| Compound | Space group | Case | Functional | Remark | Result |
|---|---|---|---|---|---|
| Mo3Al2C | P4132 | Cd substituting for Al, 1 in 8 | SCAN | - | density of states within about 0.4 eV of the Fermi level 0.596 states/eV per atom |
| Nb5Si2P | Fmmm, #69 | neutral antisite phosphorus on the silicon sublattice, supercell size: 32 atoms | hybrid DFT (HSE06) | - | density of states within about 0.4 eV of the Fermi level 0.439 states/eV per atom |
| NbW2 | P-3m1 | - | HSE12s | - | density of states within about 0.4 eV of the Fermi level 0.425 states/eV per atom |
| Ca2PdCuAl4 | Amm2, #38 | neutral palladium-site vacancy, supercell size: 32 atoms | rev-vdW-DF2 | - | density of states within about 0.4 eV of the Fermi level 0.403 states/eV per atom |
| Ta3TiV2C6 | P3m1, #156 | substitutional boron on the carbon site (site 2 of 6), 1-in-24 replacement | r²SCAN+rVV10 | doubtful: the cells may differ in a second way, such as a distortion that only some of them made, so their differences needn't come from the stated change | density of states within about 0.4 eV of the Fermi level 0.371 states/eV per atom |
| Nb6Al7 | R-3m, #166 | - | hybrid DFT (HSE06) | - | density of states within about 0.4 eV of the Fermi level 0.482 states/eV per atom |
| YRhSb | F-43m | La substituting for Y, 1 in 8 | vdW-DF2 | - | density of states within about 0.4 eV of the Fermi level 0.960 states/eV per atom |
| La4PtSeS2 | P2/m | I substituting for Se, 1 in 4 | mBEEF | - | density of states within about 0.4 eV of the Fermi level 0.690 states/eV per atom |
| TiTaV2Ge2 | P4mm, #99 | - | hybrid DFT (HSE06) | - | density of states within about 0.4 eV of the Fermi level 0.318 states/eV per atom |
| La2AgCu3As4 | P-4m2, #115 | neutral copper-site vacancy (4-fold site), supercell size: 30 atoms | SOGGA | - | density of states within about 0.4 eV of the Fermi level 0.220 states/eV per atom |
| L21 MnCo2Al | - | - | hybrid DFT (HSE06) | - | density of states within about 0.4 eV of the Fermi level 0.438 states/eV per atom; spin polarisation near the Fermi level -40.76 %; largest spin moment on one atom 3.963 μB |
| ZrTi6Sn4 | R-3m, #166 | neutral tin self-interstitial, supercell size: 33 atoms | r²SCAN+D3(BJ)-ATM | - | density of states within about 0.4 eV of the Fermi level 0.850 states/eV per atom |
| Hf2Ta3Mo3C8 | P1, #1 | neutral molybdenum-site vacancy (site 1 of 3), supercell size: 32 atoms | DFT (PBEsol) | doubtful: the cells may differ in a second way, such as a distortion that only some of them made, so their differences needn't come from the stated change | density of states within about 0.4 eV of the Fermi level 0.307 states/eV per atom |
| Sc4HfN5 | Immm, #71 | substitutional boron on the nitrogen site (site 3 of 3), 20% B doping | vdW-DF-cx | - | density of states within about 0.4 eV of the Fermi level 0.299 states/eV per atom |
| rock-salt TiC | - | - | sX-LDA | - | density of states within about 0.4 eV of the Fermi level 0.102 states/eV per atom |
| NbO-type MoN | - | neutral boron in an interstitial position, supercell size: 24 atoms | r²SCAN+SOC | - | density of states within about 0.4 eV of the Fermi level 0.429 states/eV per atom |